{"compound": "KTlCu2Br3Cl", "space_group": "P1", "method": "DFT-r2SCAN", "directional harmonic mean hole mass ⟨1/m_h*⟩⁻¹ [m₀]": 2.007, "Γ-point frequency of the computational cell's topmost phonon branch [cm^-1]": 354.7, "energy of mixing ΔE_mix (reference states: KTlCu2Cl4 and KTlCu2Br4, both in space group I222) [meV/atom]": 2.104}
{"compound": "LaGe2NbO8", "space_group": "I-4, tetragonal", "method": "DFT-PBEsol", "directional harmonic mean hole mass ⟨1/m_h*⟩⁻¹ [m₀]": 1.389, "shear modulus (VRH average) [GPa]": 58.15, "isotropic Young's modulus in the Voigt–Reuss–Hill (VRH) scheme [GPa]": 158.0, "second-order elastic constant C11 [GPa]": 314.1, "second-order elastic constant C12 [GPa]": 165.5}
{"compound": "Li2TiO3", "space_group": "Imm2", "method": "optB88-vdW", "directional harmonic mean hole mass ⟨1/m_h*⟩⁻¹ [m₀]": 1.488}
{"compound": "Na4Ca4As3P", "space_group": "P-43m", "method": "DFT-PBEsol", "remark": "doubtful", "directional harmonic mean hole mass ⟨1/m_h*⟩⁻¹ [m₀]": 2.811}
{"compound": "RbLuIn2I6", "space_group": "R3, rhombohedral", "method": "DFT-r2SCAN", "directional harmonic mean hole mass ⟨1/m_h*⟩⁻¹ [m₀]": 0.847, "shear modulus (VRH average) [GPa]": 1.78, "isotropic Young's modulus in the Voigt–Reuss–Hill (VRH) scheme [GPa]": 5.06, "second-order elastic constant C11 [GPa]": 14.94, "second-order elastic constant C12 [GPa]": 13.03}
{"compound": "AgCuCdGeSeS3", "space_group": "P1, triclinic", "method": "DFT-HSE06", "directional harmonic mean hole mass ⟨1/m_h*⟩⁻¹ [m₀]": 0.414, "energy of mixing ΔE_mix (reference states: AgCuCdGeSe4 and AgCuCdGeS4, both in space group I-4) [meV/atom]": 3.044}
{"compound": "Ga3Al3P4As2", "space_group": "Pmm2", "method": "AM05", "directional harmonic mean hole mass ⟨1/m_h*⟩⁻¹ [m₀]": 0.247}
{"compound": "AgGaSnS4", "space_group": "I-4", "method": "DFT-r2SCAN", "directional harmonic mean hole mass ⟨1/m_h*⟩⁻¹ [m₀]": 1.801}